DFT-PBEsol gives Ca<sub>3</sub>Ag<sub>2</sub>Zn in P4/mmm a bulk modulus B<sub>0</sub> of 40 GPa.

DFT-PBEsol gives CsNaHgTe<sub>2</sub> in I-4m2 a bulk modulus B<sub>0</sub> of 19 GPa.

PET-MAD-S 1.6 (machine-learned potential) gives La<sub>3</sub>Au<sub>2</sub>Ag<sub>3</sub> in P-62m a bulk modulus B<sub>0</sub> of 60 GPa.

DFT-r2SCAN gives Sr<sub>2</sub>Ag<sub>2</sub>Zn in C2/m a bulk modulus B<sub>0</sub> of 37 GPa.